Computed values

Compound	Space group	Functional	Result
vimsite (B₂CaH₄O₆)	-	r²SCAN	elastic constant C44 63.0 GPa; elastic constant C55 20.6 GPa; elastic constant C66 44.6 GPa; elastic constant C15 -12.6 GPa; elastic constant C25 -8.0 GPa; elastic constant C35 11.1 GPa
AsCd₂FO₄	C2/c	r²SCAN	elastic constant C11 132 GPa; elastic constant C12 73.1 GPa; elastic constant C13 76.0 GPa; elastic constant C22 159 GPa; elastic constant C23 63.1 GPa; elastic constant C33 130 GPa
Al₂Rb₄S₅	Pna2₁	r2SCAN+rVV10	elastic constant C11 40.5 GPa; elastic constant C12 18.4 GPa; elastic constant C13 15.3 GPa; elastic constant C22 41.3 GPa; elastic constant C23 17.7 GPa; elastic constant C33 52.2 GPa
GaIn₂Pd₉	P4/mmm	r²SCAN	elastic constant C11 184 GPa; elastic constant C12 154 GPa; elastic constant C13 157 GPa; elastic constant C33 185 GPa; elastic constant C44 70.5 GPa; elastic constant C66 67.1 GPa
Al₄SnTe₇	Pmn2₁	r2SCAN+rVV10	elastic constant C44 10.6 GPa; elastic constant C55 11.1 GPa; elastic constant C66 10.0 GPa
Ca₃Ga₄Ge₂	C2/m	r²SCAN	elastic constant C44 45.0 GPa; elastic constant C55 43.2 GPa; elastic constant C66 44.7 GPa; elastic constant C15 -11.8 GPa; elastic constant C25 -11.6 GPa; elastic constant C35 -23.0 GPa
CuGaMnSe₃	Cm	r²SCAN	elastic constant C46 -6.0 GPa
MgNiSi2O6	C2/c	r2SCAN+U	elastic constant C11 255 GPa; elastic constant C12 80.5 GPa; elastic constant C13 70.5 GPa; elastic constant C22 219 GPa; elastic constant C23 99.8 GPa; elastic constant C33 315 GPa